CeI6Pu2 (C2/m); r²SCAN+rVV10; calculated E_gap with SO coupling 0.00 eV
GaNiSrZn2 (Imm2); r2SCAN; number of electrons in occupied 3d states per Ni atom 9.0; DOS-weighted average of E − EF over occupied Ni 3d states -1.46 eV; number of electrons in occupied 3d states per Zn atom 10; DOS-weighted average of E − EF over occupied Zn 3d states -7.42 eV; number of electrons in occupied 4s states per Ga atom 1.6; DOS-weighted average of E − EF over occupied Ga 4s states -6.46 eV
Ba3NaS6Sb (R-3c); r²SCAN+rVV10; DOS-weighted average of E − E_VBM over occupied S 3p states -1.47 eV
SrAu4In2Al (R-3m); r2SCAN; bulk modulus 64 GPa
Au2PRbS4 (I222); r²SCAN+rVV10; DOS-weighted average of E − E_VBM over occupied S 3p states -3.48 eV
Pd9Au2Bi4 (P-3m1); r2SCAN; interband imaginary permittivity ε″ at 3 eV 14; interband imaginary permittivity ε″ at 5 eV 6.7
Ba2Pd2Sn (Fdd2); r2SCAN; N(EF) 0.068 per eV per atom
La5SbTe5 (C2/m), Sb-121 Moessbauer spectrometry; r²SCAN+rVV10; Sb IS vs. InSb 1.18 mm/s; quadrupole coupling eQV_zz at the Sb site -0.95 mm/s; electric field gradient (EFG) Vzz at antimony nuclei 2.16 ×10²¹ V/m²; η of the EFG at Sb 0.32
As2Mg2NaRb (P4mm); r²SCAN+rVV10; splitting of the top two valence bands 0.00 eV
InLiNa2Sb2 (Ibam); r2SCAN; band gap Eg neglecting spin-orbit coupling (r2SCAN) 0.21 eV
CuAg2Al6 (Immm); r2SCAN; shear elastic modulus 41.7 GPa; E 109 GPa; negative ratio of transverse to axial strain 0.31; theoretical density 4.65 g cm⁻³; bulk modulus under hydrostatic loading 97.2 GPa; universal anisotropy index (5G_V/GR + KV/KR − 6) 0.66
LaPdPt2Si2 (P-3m1); r2SCAN; calculated E_gap with SO coupling 0.00 eV
LaPd2ScSn2 (P-3m1); r2SCAN; interband imaginary permittivity ε″ at 0.5 eV 24; interband imaginary permittivity ε″ at 0.75 eV 30; interband imaginary permittivity ε″ at 1 eV 18; interband imaginary permittivity ε″ at 1.25 eV 13; interband imaginary permittivity ε″ at 1.5 eV 16; interband imaginary permittivity ε″ at 2 eV 12
BrCuI (P21/c); r²SCAN+U+rVV10; interband imaginary permittivity ε″ at 0.5 eV 21; interband imaginary permittivity ε″ at 0.75 eV 9.3; interband imaginary permittivity ε″ at 1 eV 5.2; interband imaginary permittivity ε″ at 1.25 eV 3.4; interband imaginary permittivity ε″ at 1.5 eV 2.4; interband imaginary permittivity ε″ at 2 eV 1.4
B6Fe3Sm4 (C2/m); r2SCAN; dNN(B–B) 1.79 Å; first-neighbor distance r(Fe–B) 2.15 Å; dNN(Fe–Fe) 2.55 Å; first-neighbor distance r(Sm–B) 2.69 Å
Al5Cu4Sr2 (Fmmm); r2SCAN; hyperbolic bandwidth 0.00 eV; avg. Im ε_inter for λ from 800 to 2500 nm 32